* interstitial F in the Ir(111) subsurface, the most weakly bound atom of an adsorbed layer of 10.3 F atoms/nm² (6 per cell), with the others left on the surface, most stable site 2.15 to 4.3 Å deep: BEEF-vdW on rescaled rev-vdW-DF2 geometries (remark: the same calculation in rev-vdW-DF2 missed its lab check on pure metals) energy relative to F on the surface 6.02 eV
* Al/Sc-terminated Al3Sc(111) with F in a subsurface interstitial position, the most weakly bound atom of an adsorbed layer of 4.6 F atoms/nm² (4 per cell), with the others left on the surface, most stable site 2.15 to 4.3 Å deep: RPBE on rescaled rev-vdW-DF2 geometries (remark: the same calculation in rev-vdW-DF2 missed its lab check on pure metals) energy relative to F on the surface 2.38 eV
* fluorine interstitial in the subsurface region of C54-TiSi2(111) (Si-terminated), axes a < b < c, the most weakly bound atom of an adsorbed layer of 4.4 F atoms/nm² (3 per cell), with the others left on the surface, most stable site 2.15 to 4.3 Å deep: rev-vdW-DF2 (remark: this method missed its lab check on pure metals; the clean surface is partly reconstructed; reference state: metastable, as a structure with another adatom moved lies lower) energy relative to F on the surface 2.80 eV
* interstitial F in the Al(111) subsurface, 2.0 F atoms/nm², most stable site 2.15 to 4.3 Å deep: RPBE on rescaled rev-vdW-DF2 geometries (remark: the same calculation in rev-vdW-DF2 missed its lab check on pure metals; reference state: has an imaginary mode, so a lower structure may lie near) energy relative to F on the surface 1.94 eV
* Al/Ir-terminated IrAl(110) with F in a subsurface interstitial position, the most weakly bound atom of an adsorbed layer of 9.8 F atoms/nm² (5 per cell), with the others left on the surface, most stable site 2.15 to 4.3 Å deep: r2SCAN+rVV10 on rescaled rev-vdW-DF2 geometries (remark: the same calculation in rev-vdW-DF2 missed its lab check on pure metals; the layer reconstructs the surface, and other reconstructions may be lower; a whole plane shifted sideways, so it may depend on the slab's size; metastable, as a structure with a displaced host atom lies over 1 eV lower) energy relative to F on the surface 5.32 eV
* interstitial F in the W(110) subsurface, the most weakly bound atom of an adsorbed layer of 5.3 F atoms/nm² (3 per cell), with the others left on the surface, most stable site 2.15 to 4.3 Å deep: BEEF-vdW on rescaled rev-vdW-DF2 geometries (remark: the same calculation in rev-vdW-DF2 missed its lab check on pure metals) energy relative to F on the surface 6.49 eV
* subsurface interstitial F under the Al-terminated θ-CuAl2(001) surface, the most weakly bound atom of an adsorbed layer of 5.5 F atoms/nm² (4 per cell), with the others left on the surface, most stable site up to 2.15 Å deep: r2SCAN+rVV10 on rescaled rev-vdW-DF2 geometries (remark: the same calculation in rev-vdW-DF2 missed its lab check on pure metals) energy relative to F on the surface 1.31 eV
* F at a subsurface interstitial site of Si-terminated CoSi2(111), the most weakly bound atom of an adsorbed layer of 10.1 F atoms/nm² (5 per cell), with the others left on the surface, most stable site 2.58 to 5.16 Å deep: rev-vdW-DF2 (remark: this method missed its lab check on pure metals; the thin clean slab is slightly more stable with its upper planes slid) energy relative to F on the surface 3.46 eV